DFT results

crystal, symmetry, theory, enthalpy of formation [eV atom⁻¹], lab value
orthorhombic Cu7 Ge1, Pmmn, r2SCAN, 0.01, -
triclinic F48 Pb7 Rb24 Sn1, P-1, r2SCAN, -2.75, -
monoclinic F3 Ga4 Ge2 H1 O9, Pc, r2SCAN, -2.12, -
orthorhombic ordered Hf0.4Ti0.6SnO3, Pmm2, r2SCAN, -2.52, -
3R-MoS2, -, r2SCAN+rVV10, -0.99, MoS2 (P63/mmc): formation enthalpy = -275.4 kJ/mol (298 K)
hexagonal Ag2 La1 Mg3, P6/mmm, r2SCAN+rVV10, -0.21, -
tetragonal Be2 Zn1 Zr2, P4/mbm, r2SCAN, -0.27, -
Zr2TaB6, P6/mmm, r2SCAN, -0.94, -
monoclinic Mg1 O10 V4, P21/m, r2SCAN, -2.61, -
cubic W31 Zr1, Fm-3m, r2SCAN, 0.01, -
orthorhombic Hg1 Na2 Te2, Ibam, optB86b-vdW, -0.59, -
Th2Zn17-type Sm2Fe15Al2, R-3m, r2SCAN, -0.01, -
Hf5ZrN5, C2/m, r2SCAN, -1.75, -
brownmillerite Sr2In2O5, -, HSE06, -2.15, -
monoclinic Mn5 Si1, C2/m, r2SCAN, -0.13, -
NaSr15Cu8O24, C2, r2SCAN+U, -2.30, -